Within PET-OMat-S (machine-learned potential), Ta5W4Al (space group P4/mmm) is found to have an elastic constant C44 of 67.53 GPa, a Poisson's ratio (Hill average) of 0.349, a longitudinal speed of sound in a polycrystal of 4.399 km/s, a transverse speed of sound in a polycrystal of 2.117 km/s and an elastic Debye temperature of 275.2 K.

Within PBEsol, a film with its surfaces parallel to the (110) planes of BeGeN2 (about 7 Å thick (on the ordered crystal's own axes), with Cd for the outermost Be) is found to have a mean distance to the nearest neighbour of 1.804 Å, a height between the outermost atoms of 6.876 Å and a distance from a replaced site to the nearest atom of the rest of the film of 2.172 Å.

Within HSE06, Rb3BAs2(1 1 0) surface (space group C2/c) (19.5 Å film) is found to have a mean distance to the nearest neighbour of 2.595 Å, a distance between the film's outermost nuclei of 17.94 Å and a shortest distance between two atoms of 1.862 Å.

A neutral vacant Mo site (Va_Mo) (site 1 of 3) in WMo7 (space group R-3m) (32-atom cell, Mo-rich) was studied in PET-OMat-S (machine-learned potential), where its formation energy equals 3.04 eV.